underdense amorphous InGaZnO4 of density 4.75 g/cm³, O atom (bonded to 2 In and 1 Ga at 1.84 to 2.14 Å), defect-free, melt-quenched sample 2 by r2SCAN with semicore states (remark: such values missed their lab check; a learned potential made the glass) -> C_Q (e²qQ/h) of ¹⁷O 4.24 MHz